Ta2Rh3(010) slab (Fdd2), 9.8 Å thick film | r2SCAN+SOC | surface energy: 2.9 J/m^2